Computed values

the aqueous oxidation of the Si-H bond of SiH2(OH)-H by peracetic acid, 3 further explicit waters, etchant at 1 mol/L, multistep oxidation
functional: DLPNO-CCSD(T)/CBS//B3LYP-D4 plus ωB97M-V/SMD solvation
remark: this method missed its lab check
relative Gibbs energy of the pre-reactive complex (25 °C, separated reactants as zero): 18.7 kJ mol⁻¹
ΔG_TS1 vs. isolated reactants (Si–O bond making plus 2 H transfers, T = 25 °C): 77.1 kJ mol⁻¹
G_rel of the 1st intermediate (adduct, T = 25 °C, referenced to separated reactants): 78.4 kJ mol⁻¹
ΔG(separated reactants → adduct Int2) at 25 °C: 36.1 kJ mol⁻¹
Gibbs energy of the third transition state relative to the separated reactants (H-O forms, Si-H breaks, O-O breaks and 3 H transfers, 25 °C): 93.0 kJ/mol
Gibbs free energy of the product complex relative to the separated reactants at 25 °C: -436.0 kJ mol⁻¹

Ni(iPr-amd)2* → Ni(CH3CH(CH3)NC(CH3)NC(CH3)CH3)(iPr-amd)* + H* on Al/Ni-terminated NiAl(110) with 3.0 C2H5 per nm² preadsorbed, 1.64 nm² cell, iPr-amd: N,N'-diisopropylacetamidinate
functional: RPBE//rev-vdW-DF2
remark: the clean surface was searched harder than the layer; it binds differently on the clean surface
coverage-induced shift of the transition-state energy from its clean-surface value, both relative to the gas phase: 0.79 eV

gaseous Ir(OOH)(CO)3
functional: ωB97X-D3(BJ)
dipole moment: 1.00 D

HF* → F* + H* elementary step on the (112) facet of tetragonal MoSi2 (Si termination, 9.7 F/nm² precoverage), periodic surface cell of 1.24 square nanometres
functional: RPBE//rev-vdW-DF2
remark: not checked against measurements; the surface itself rearranges; may include a further rebuilding of the surface
surface reaction energy ΔE, each adsorbate in its own cell: -0.55 eV